1. BeB2S4 [I-4]: r²SCAN bulk elastic modulus 97 GPa